Calculated properties

According to GGA-PBEsol, HfSc2Mg (space group No. 166) has a lowest q = 0 optical phonon frequency ν_opt (minus sign if imaginary) of 75.35 cm-1.

According to MACE-MPA-0 (machine-learned potential), ordered Ba0.5Sr0.5ZnSi0.5Sn0.5 (space group No. 156) has a lowest q = 0 optical phonon frequency ν_opt (minus sign if imaginary) of 56.52 cm-1.

At the MACE-MPA-0 (machine-learned potential) level, Zn3Pd2Sr2 (space group No. 12) shows a lowest q = 0 optical phonon frequency ν_opt (minus sign if imaginary) of 62.45 cm-1.

According to GGA-PBEsol, BaTa2O6 (space group C2/m) has a lowest q = 0 optical phonon frequency ν_opt (minus sign if imaginary) of 79.24 cm-1.

According to SG4, BeOsSi (space group I4mm) has a lowest q = 0 optical phonon frequency ν_opt (minus sign if imaginary) of 288.6 cm-1, an average ε∞ of 15.72 and a direction-averaged n(0) of 3.964.

According to GGA-PBEsol, NiTaTi2 (space group No. 123) (remark: doubtful: it relaxed to a cell whose proportions differ from the given one's by over 8%) has a lowest q = 0 optical phonon frequency ν_opt (minus sign if imaginary) of 119.2 cm-1.

At the PET-MAD-S 1.6 (machine-learned potential) level, Al2InTi3 (space group No. 123) shows a lowest q = 0 optical phonon frequency ν_opt (minus sign if imaginary) of 94.44 cm-1.

At the rVV10 level, ordered W0.5Mo0.5S0.5Se1.5 (space group No. 26) shows a lowest q = 0 optical phonon frequency ν_opt (minus sign if imaginary) of 22.69 cm-1.

According to GGA-PBEsol, Al3Cu2NiHf2Sc (space group No. 38) has a lowest q = 0 optical phonon frequency ν_opt (minus sign if imaginary) of 106.3 cm-1.

According to GGA-PBEsol, MgBa2P2 (space group No. 36) has a lowest q = 0 optical phonon frequency ν_opt (minus sign if imaginary) of 61.00 cm-1.

According to GGA-PBEsol, Cu2AgPt (space group No. 139) has a lowest q = 0 optical phonon frequency ν_opt (minus sign if imaginary) of 114.7 cm-1.

According to PET-MAD-S 1.6 (machine-learned potential), HfCu2Ba2S5 (space group No. 12) has a lowest q = 0 optical phonon frequency ν_opt (minus sign if imaginary) of 47.74 cm-1.

At the DFT-LDA level, Fe3As (space group No. 221) (remark: doubtful) shows a lowest q = 0 optical phonon frequency ν_opt (minus sign if imaginary) of 130.8 cm-1.

According to PET-OMAD-S (machine-learned potential), AlAg2Pd2 (space group No. 139) has a lowest q = 0 optical phonon frequency ν_opt (minus sign if imaginary) of 87.66 cm-1.

At the GGA-PBEsol level, Pd2La2SiAs (space group No. 187) shows a lowest q = 0 optical phonon frequency ν_opt (minus sign if imaginary) of 27.90 cm-1.

At the MACE-MPA-0 (machine-learned potential) level, RuPt4Pd3 (space group I4/mmm) shows a lowest q = 0 optical phonon frequency ν_opt (minus sign if imaginary) of 80.99 cm-1.

According to SevenNet-0 (machine-learned potential), Zn5VHf6 (space group No. 65) has a lowest q = 0 optical phonon frequency ν_opt (minus sign if imaginary) of 39.48 cm-1.

According to PET-OMat-S (machine-learned potential), Pd2Y7S2 (space group No. 44) has a lowest q = 0 optical phonon frequency ν_opt (minus sign if imaginary) of 61.51 cm-1.

According to GGA-PBEsol, AuNb4 (space group No. 12) has a lowest q = 0 optical phonon frequency ν_opt (minus sign if imaginary) of 59.77 cm-1.

At the PET-OMat-S+D3(BJ) (machine-learned potential) level, AlFeRuTa (space group No. 216) shows a lowest q = 0 optical phonon frequency ν_opt (minus sign if imaginary) of 196.5 cm-1.

According to r2SCAN meta-GGA, Ni8Co3 (space group No. 12) has a lowest q = 0 optical phonon frequency ν_opt (minus sign if imaginary) of 117.8 cm-1.

According to GGA-PBEsol, HfAuAg (space group P4/nmm) has a lowest q = 0 optical phonon frequency ν_opt (minus sign if imaginary) of 76.44 cm-1.

According to GGA-PBEsol, NiIrO4 (space group No. 109) has a lowest q = 0 optical phonon frequency ν_opt (minus sign if imaginary) of 83.04 cm-1.

According to GGA-PBEsol, PtLa2Ba (space group No. 166) has a lowest q = 0 optical phonon frequency ν_opt (minus sign if imaginary) of 25.17 cm-1.

According to GGA-PBEsol, ordered Mg0.4Cd0.6S0.2Te0.8 (space group No. 160) has a lowest q = 0 optical phonon frequency ν_opt (minus sign if imaginary) of 20.66 cm-1.

According to PET-OMat-S (machine-learned potential), NbY4N5 (space group No. 79) has a lowest q = 0 optical phonon frequency ν_opt (minus sign if imaginary) of 50.45 cm-1.

According to r2SCAN meta-GGA, Sn6CuNi (space group No. 148) has a lowest q = 0 optical phonon frequency ν_opt (minus sign if imaginary) of 39.15 cm-1.

At the PET-OMAD-S (machine-learned potential) level, Au5Hf (space group No. 12) shows a lowest q = 0 optical phonon frequency ν_opt (minus sign if imaginary) of 56.83 cm-1.

At the GGA-PBEsol level, TaNbMo2 (space group P4/mmm) shows a lowest q = 0 optical phonon frequency ν_opt (minus sign if imaginary) of 120.1 cm-1.

According to GGA-PBEsol, RuNiLaGe2 (space group No. 119) has a lowest q = 0 optical phonon frequency ν_opt (minus sign if imaginary) of 122.9 cm-1.

At the SevenNet-l3i5 (machine-learned potential) level, LaPd2Ga (space group R-3m) shows a lowest q = 0 optical phonon frequency ν_opt (minus sign if imaginary) of 34.03 cm-1.

According to GGA-PBEsol, Mn4WNb5 (space group No. 123) has a lowest q = 0 optical phonon frequency ν_opt (minus sign if imaginary) of 51.07 cm-1.